Relaxed structures from a DFT study of the gas-phase ligand exchange NbI5 + TiCl4 → NbClI4 + TiCl3I

They can include metastable forms and fragments. Learned potentials proposed many of the starting structures.

An intermediate (4 Cl, 5 I, 1 Nb and 1 Ti atoms, singlet), relaxed in ωB97X-D3(BJ):
11
pbc="F F F"
Nb -0.505 -0.933 1.413
I 0.384 -1.771 -1.105
I -1.124 0.449 3.506
I 1.707 0.738 1.023
I 1.019 -2.692 2.53
I -2.623 -2.38 1.106
Ti 0.52 1.024 -1.529
Cl -0.804 0.782 -3.248
Cl 2.472 0.787 -2.464
Cl -1.511 0.812 -0.016
Cl 0.464 3.184 -1.216
